InNi6Y12 (Im-3) by r2SCAN meta-GGA => C11 103 GPa, C12 38.0 GPa, C44 27.6 GPa
V2LuO6 (P-1) by r2SCAN+U => rigidity modulus 67.7 GPa, Young's modulus 168 GPa, Poisson's ratio σ 0.25, density 5.89 g cm⁻³, inverse volume compressibility 105 GPa, A^U 0.67
Y9C4OI8 (Pmmn) by HSE06 hybrid DFT => theoretical VBM–CBM gap 0.00 eV
ZrScY2As4 (P2/m) by r2SCAN meta-GGA => optical reflectivity R at 450 nm 41 %, optical reflectivity R at 550 nm 40 %, optical reflectivity R at 633 nm 37 %, optical reflectivity R at 650 nm 36 %
Mg3Ni3PdO8 (R-3m) by r2SCAN+U => effective mass of electrons 0.94 m0
Ti3Na2Cl8 (C2/m) by r2SCAN+U => conduction-band effective mass at 4° from the a axis 3.1 m0, electron mass parallel to the b-axis 3.4 m0, effective mass of electrons at an angle of 4° to the normal of the ab plane 12 m0
ScMnF5 (C2/c) by HSE06 hybrid DFT => theoretical VBM–CBM gap 5.85 eV
Cu(IO3)2 (P21/m) by r2SCAN+rVV10 => avg. Bader vol. (Cu) 9.0 Å3, avg. Bader vol. (I) 15.9 Å3, avg. Bader vol. (O) 14.3 Å3
Bi4MgS7 (Cm) by r2SCAN shifted to the HSE06 gap + spin-orbit coupling => n(589 nm, E ⊥ ab) 3.92, refractive index along the a axis at 589 nm 4.22, refractive index n along [010] at λ = 589 nm 4.33
Pt5Ni2Co2 (C2/m) by r2SCAN meta-GGA => Ni quadrupolar coupling constant C_Q (absolute value) 8.78 MHz, highest nuclear quadrupole resonance frequency of nickel 4.52 MHz
Hg5Se4S (R3m) by HSE06 hybrid DFT => theoretical E_g (with SOC) 0.00 eV
ScCuTlSe3 (P21/m) by r2SCAN+rVV10 => formation energy per atom -1.00 eV atom⁻¹